fluorite calcium fluoride, O–La complex (O_F–La_Ca), charge 0, atom: Ca with 1 O at 2.31 Å and 7 F at 2.36 to 2.42 Å, 2.3 Å from the defect | r2SCAN ΔSCF (remark: such values missed their lab check, which had only other elements) | Ca 2p core-level shift (CLS) referenced to the ideal bulk crystal: -0.59 eV | initial-state contribution to the Ca 2p core-level shift relative to the perfect crystal: -0.32 eV | final-state contribution to the Ca 2p core-level shift relative to the perfect crystal: -0.27 eV
beta-gallium(III) oxide, vacancy–Ca complex (V_O–Ca_Ga), charge -1, on the O site with 3 Ga at 1.84 to 1.94 Å and the Ga site with 6 O at 1.94 to 2.07 Å, atom: Ca with 5 O at 2.20 to 2.29 Å, part of the defect | r2SCAN ΔSCF (remark: such values missed their lab check, which had only other elements) | Ca 2p core-level binding energy shift relative to substitutional Ca on the Ga site in charge state -1: 0.59 eV | initial-state contribution to the Ca 2p core-level shift relative to substitutional Ca on the Ga site in charge state -1: 0.83 eV | core-hole screening contribution to the Ca 2p binding-energy shift with respect to substitutional Ca_Ga with charge -1: -0.24 eV